Computed values

LiF surface with (100) orientation, ligand transfer F* + AlCl2(CH3) → Cl* + AlFCl(CH3), which hands Cl to a top Li atom (originally bonded to 5 F), 1.18 nm² cell by r²SCAN+rVV10 => length of the newly formed Cl-Li bond in the product 2.37 Å